DFT results

heavily antimony-doped Si3Ge (P-4m2) with 12.5% germanium-site substitution (1.5×10²¹ cm⁻³), atomically ordered alloy, neutral dopants on a regular lattice, r2SCAN cell of the dopant-free crystal, SOC off / r²SCAN (remark: not checked against measurements) / shift of the valence band edge on doping (aligned at the host's cores) -0.082 eV / spectral weight kept by the valence band edge 99 % / share of the valence band edge on Sb 5.7 % / shift of the conduction band edge on doping (aligned at the host's cores) -0.206 eV / spectral weight kept by the conduction band edge 93 % / share of the conduction band edge on Sb 10 %
β-Ga2O3:Ta (C2/m) with [Ta] = 1.6×10²¹ cm⁻³ (4.17% of the Ga sites), periodically repeated neutral dopants, site with 6 O neighbors, r2SCAN lattice constants of the pristine host, no SOC / HSE06 on r2SCAN geometries (remark: not checked against measurements) / shift of the valence band edge on doping (aligned at the host's cores) -0.076 eV / spectral weight kept by the valence band edge 94 % / share of the valence band edge on Ta 0.0 % / spin splitting of the valence band edge (minority minus majority) 0.000 eV / shift of the conduction band edge on doping (aligned at the host's cores) -0.099 eV / spectral weight kept by the conduction band edge 90 %
R3m InGaZnO4 with 25% of the In atoms replaced by Nb (3.1×10²¹ cm⁻³), crystal with Ga and Zn in separate layers, periodic array of neutral dopants, at the undoped r2SCAN lattice, site symmetry 3m, no spin-orbit coupling / TASK on r2SCAN geometries (remark: not checked against measurements; another form is close in energy, and other methods may prefer it; dopant states pin the Fermi level, so the carrier count is an estimate) / shift of the valence band edge on doping (aligned at the host's cores) -0.012 eV / spectral weight kept by the valence band edge 98 % / share of the valence band edge on Nb 0.1 % / spin splitting of the valence band edge (minority minus majority) 0.002 eV / shift of the conduction band edge on doping (aligned at the host's cores) 0.164 eV / spectral weight kept by the conduction band edge 79 %
P63mc 4H-SiC with 1.56% substitution of C by P (7.6×10²⁰ cm⁻³), neutral dopants periodically arranged on hexagonal sites (4 Si neighbors, symmetry 3m), undoped lattice constants from r2SCAN, SOC omitted / LAK on r2SCAN geometries (remark: not checked against measurements; another form is close in energy, and other methods may prefer it) / shift of the valence band edge on doping (aligned at the host's cores) -0.003 eV / spectral weight kept by the valence band edge 98 % / share of the valence band edge on P 2.2 % / shift of the conduction band edge on doping (aligned at the host's cores) -0.104 eV / spectral weight kept by the conduction band edge 94 % / share of the conduction band edge on P 2.0 %
heavily phosphorus-doped 3C-SiC (F-43m, doping concentration 1.5×10²¹ cm⁻³, 3.12% Si-site substitution), periodic charge-neutral doping, pristine r2SCAN lattice constants, SOC not included / TASK on r2SCAN geometries (remark: not checked against measurements) / shift of the valence band edge on doping (aligned at the host's cores) -0.055 eV / spectral weight kept by the valence band edge 99 % / share of the valence band edge on P 0.8 % / shift of the conduction band edge on doping (aligned at the host's cores) -0.094 eV / spectral weight kept by the conduction band edge 99 % / share of the conduction band edge on P 4.5 %
P63mc 4H-SiC with 0.781% substitution of C by As (3.8×10²⁰ cm⁻³), neutral dopants periodically arranged on hexagonal sites (4 Si neighbors, symmetry 3m), undoped lattice constants from r2SCAN, SOC omitted / LAK on r2SCAN geometries (remark: not checked against measurements; another form is close in energy, and other methods may prefer it) / shift of the valence band edge on doping (aligned at the host's cores) 0.014 eV / spectral weight kept by the valence band edge 98 % / share of the valence band edge on As 2.0 % / shift of the conduction band edge on doping (aligned at the host's cores) -0.066 eV / spectral weight kept by the conduction band edge 90 % / share of the conduction band edge on As 1.0 %
GaAs (F-43m) with Al on 6.25% of the Ga sites (1.4×10²¹ cm⁻³), periodic array of neutral dopants, at the undoped r2SCAN lattice, no spin-orbit coupling / HSE06 on r2SCAN geometries (remark: not checked against measurements) / shift of the valence band edge on doping (aligned at the host's cores) -0.030 eV / spectral weight kept by the valence band edge 99 % / share of the valence band edge on Al 0.9 % / shift of the conduction band edge on doping (aligned at the host's cores) 0.062 eV / spectral weight kept by the conduction band edge 99 % / share of the conduction band edge on Al 1.5 %
GaAs (F-43m) with Te on 1.56% of the As sites (3.4×10²⁰ cm⁻³), periodic array of neutral dopants, at the undoped r2SCAN lattice, no spin-orbit coupling / TASK on r2SCAN geometries (remark: not checked against measurements) / shift of the valence band edge on doping (aligned at the host's cores) -0.025 eV / spectral weight kept by the valence band edge 99 % / share of the valence band edge on Te 1.1 % / shift of the conduction band edge on doping (aligned at the host's cores) -0.016 eV / spectral weight kept by the conduction band edge 99 % / share of the conduction band edge on Te 0.4 %
InAs (F-43m) at 6.25% O occupancy of the As site (1.1×10²¹ O atoms per cm³), periodically repeated neutral impurity, at the pure host's r2SCAN+rVV10 lattice constants, SOC not included / LAK on r2SCAN geometries (remark: not checked against measurements; its carriers are neither clearly free nor bound) / shift of the valence band edge on doping (aligned at the host's cores) -0.117 eV / spectral weight kept by the valence band edge 85 % / share of the valence band edge on O 1.8 %
bulk SnO2 (P42/mnm) in which Nb substitutes for 6.25 mol% of the Sn (dopant density 1.7×10²¹ cm⁻³), periodic charge-neutral doping, pristine r2SCAN lattice constants, SOC not included / LAK on r2SCAN geometries (remark: not checked against measurements; dopant states pin the Fermi level, so the carrier count is an estimate) / shift of the valence band edge on doping (aligned at the host's cores) -0.001 eV / spectral weight kept by the valence band edge 100 % / share of the valence band edge on Nb 0.0 % / spin splitting of the valence band edge (minority minus majority) -0.003 eV / shift of the conduction band edge on doping (aligned at the host's cores) 0.219 eV / spectral weight kept by the conduction band edge 83 %
R3m InGaZnO4 with 2.78% of the O atoms replaced by H (1.4×10²¹ cm⁻³), crystal with Ga and Zn in separate layers, periodic array of neutral dopants, site beside 1 Ga and 3 Zn, at the undoped r2SCAN lattice, site symmetry m, no spin-orbit coupling / TASK on r2SCAN geometries (remark: not checked against measurements) / shift of the valence band edge on doping (aligned at the host's cores) -0.136 eV / spectral weight kept by the valence band edge 79 % / share of the valence band edge on H 0.0 % / shift of the conduction band edge on doping (aligned at the host's cores) 0.094 eV / spectral weight kept by the conduction band edge 94 % / share of the conduction band edge on H 1.8 %
SiGe (F-43m) with Sb on 1.56% of the Si sites (3.7×10²⁰ cm⁻³), ordered alloy, periodic array of neutral dopants, at the undoped r2SCAN lattice, no spin-orbit coupling / r²SCAN (remark: not checked against measurements) / shift of the valence band edge on doping (aligned at the host's cores) -0.021 eV / spectral weight kept by the valence band edge 99 % / share of the valence band edge on Sb 1.2 % / shift of the conduction band edge on doping (aligned at the host's cores) -0.032 eV / spectral weight kept by the conduction band edge 99 % / share of the conduction band edge on Sb 2.8 %
heavily titanium-doped SnO2 (P42/mnm) with 2.08% tin-site substitution (5.7×10²⁰ cm⁻³), periodic charge-neutral doping, pristine r2SCAN lattice constants, SOC not included / LAK on r2SCAN geometries (remark: not checked against measurements) / shift of the valence band edge on doping (aligned at the host's cores) 0.018 eV / spectral weight kept by the valence band edge 99 % / share of the valence band edge on Ti 0.0 % / shift of the conduction band edge on doping (aligned at the host's cores) 0.065 eV / spectral weight kept by the conduction band edge 98 % / share of the conduction band edge on Ti 0.4 %
In2O3 (Ia-3) with Y on 3.12% of the In sites (9.5×10²⁰ cm⁻³), periodic array of neutral dopants, site beside 6 O, at the undoped r2SCAN lattice, site symmetry 2, no spin-orbit coupling / HSE06 on r2SCAN geometries (remark: not checked against measurements; another form is close in energy, and other methods may prefer it) / shift of the valence band edge on doping (aligned at the host's cores) -0.014 eV / spectral weight kept by the valence band edge 97 % / share of the valence band edge on Y 0.2 % / shift of the conduction band edge on doping (aligned at the host's cores) 0.097 eV / spectral weight kept by the conduction band edge 97 % / share of the conduction band edge on Y 0.7 %
Fd-3m germanium host with gallium impurities at 3.12% occupancy of the Ge site (1.4×10²¹ cm⁻³), periodic dopants in the neutral charge state, undoped r2SCAN lattice vectors, spin-orbit effects omitted, bottom of the conduction band taken at L / HSE06 on r2SCAN geometries (remark: not checked against measurements) / shift of the valence band edge on doping (aligned at the host's cores) 0.154 eV / spectral weight kept by the valence band edge 98 % / share of the valence band edge on Ga 4.0 % / shift of the conduction band edge on doping (aligned at the host's cores) 0.103 eV / spectral weight kept by the conduction band edge 97 % / share of the conduction band edge on Ga 2.2 %
Si3Ge (P-4m2) with N on 12.5% of the Ge sites (1.5×10²¹ cm⁻³), ordered alloy, periodic array of neutral dopants, at the undoped r2SCAN lattice, site symmetry m, no spin-orbit coupling / HSE06 on r2SCAN geometries (remark: not checked against measurements; another form is close in energy, and other methods may prefer it) / shift of the valence band edge on doping (aligned at the host's cores) -0.082 eV / spectral weight kept by the valence band edge 79 % / share of the valence band edge on N 3.1 % / spin splitting of the valence band edge (minority minus majority) -0.031 eV
B-doped Si (Fd-3m, 2.3×10²⁰ cm⁻³, 0.463 at.% substitutional B), periodic charge-neutral doping, pristine r2SCAN lattice constants, SOC not included / LAK on r2SCAN geometries (remark: not checked against measurements) / shift of the valence band edge on doping (aligned at the host's cores) 0.032 eV / spectral weight kept by the valence band edge 99 % / share of the valence band edge on B 0.9 % / shift of the conduction band edge on doping (aligned at the host's cores) 0.022 eV / spectral weight kept by the conduction band edge 100 % / share of the conduction band edge on B 0.1 %
β-Ga2O3 (C2/m) with Ti on 4.17% of the Ga sites (1.6×10²¹ cm⁻³), periodic array of neutral dopants, site beside 6 O, at the undoped r2SCAN lattice, site symmetry m, no spin-orbit coupling / r²SCAN (remark: not checked against measurements; dopant states pin the Fermi level, so the carrier count is an estimate) / shift of the valence band edge on doping (aligned at the host's cores) -0.027 eV / spectral weight kept by the valence band edge 99 % / share of the valence band edge on Ti 0.1 % / spin splitting of the valence band edge (minority minus majority) -0.001 eV / shift of the conduction band edge on doping (aligned at the host's cores) 0.117 eV / spectral weight kept by the conduction band edge 93 %
ZnO (hexagonal, P63mc) with 2.78% Br occupancy on the O site (1.2×10²¹ cm⁻³), periodic charge-neutral doping, pristine r2SCAN lattice constants, SOC not included / r²SCAN (remark: not checked against measurements) / shift of the valence band edge on doping (aligned at the host's cores) 0.002 eV / spectral weight kept by the valence band edge 92 % / share of the valence band edge on Br 0.4 % / shift of the conduction band edge on doping (aligned at the host's cores) 0.011 eV / spectral weight kept by the conduction band edge 97 % / share of the conduction band edge on Br 0.9 %
F-43m InAs host with germanium incorporated at 1.56% of the arsenic lattice positions (2.8×10²⁰ cm⁻³), periodically repeated neutral impurity, at the pure host's r2SCAN+rVV10 lattice constants, SOC not included / LAK on r2SCAN geometries (remark: not checked against measurements) / shift of the valence band edge on doping (aligned at the host's cores) 0.084 eV / spectral weight kept by the valence band edge 88 % / share of the valence band edge on Ge 6.1 % / shift of the conduction band edge on doping (aligned at the host's cores) 0.037 eV / spectral weight kept by the conduction band edge 99 % / share of the conduction band edge on Ge 0.7 %
β-phase Ga2O3 (C2/m) doped on Ga sites to In/(In + Ga) = 2.5 at.% (9.5×10²⁰ In atoms/cm³), periodically repeated neutral dopants, site with 6 O neighbors, r2SCAN lattice constants of the pristine host, no SOC / TASK on r2SCAN geometries (remark: not checked against measurements) / shift of the valence band edge on doping (aligned at the host's cores) -0.008 eV / spectral weight kept by the valence band edge 99 % / share of the valence band edge on In 0.3 % / shift of the conduction band edge on doping (aligned at the host's cores) 0.006 eV / spectral weight kept by the conduction band edge 100 % / share of the conduction band edge on In 1.8 %
F-43m SiGe host with antimony incorporated at 0.926% of the germanium lattice positions (2.2×10²⁰ cm⁻³), atomically ordered alloy, neutral dopants on a regular lattice, r2SCAN cell of the dopant-free crystal, SOC off / LAK on r2SCAN geometries (remark: not checked against measurements) / shift of the valence band edge on doping (aligned at the host's cores) -0.014 eV / spectral weight kept by the valence band edge 100 % / share of the valence band edge on Sb 0.6 % / shift of the conduction band edge on doping (aligned at the host's cores) -0.024 eV / spectral weight kept by the conduction band edge 99 % / share of the conduction band edge on Sb 1.8 %
F-43m SiGe host with thallium incorporated at 3.12% of the silicon lattice positions (7.3×10²⁰ cm⁻³), atomically ordered alloy, neutral dopants on a regular lattice, r2SCAN cell of the dopant-free crystal, SOC off / LAK on r2SCAN geometries (remark: not checked against measurements) / shift of the valence band edge on doping (aligned at the host's cores) 0.245 eV / spectral weight kept by the valence band edge 80 % / share of the valence band edge on Tl 7.9 % / shift of the conduction band edge on doping (aligned at the host's cores) 0.050 eV / spectral weight kept by the conduction band edge 97 % / share of the conduction band edge on Tl 1.2 %
tellurium-doped 4H-SiC (P6_3mc) containing 1.0×10²¹ cm⁻³ of substitutional Te_Si (2.08% of that sublattice), neutral dopants periodically arranged on hexagonal sites (4 C neighbors, symmetry 3m), undoped lattice constants from r2SCAN, SOC omitted / HSE06 on r2SCAN geometries (remark: not checked against measurements; another form is close in energy, and other methods may prefer it) / shift of the valence band edge on doping (aligned at the host's cores) -0.041 eV / spectral weight kept by the valence band edge 98 % / share of the valence band edge on Te 0.7 %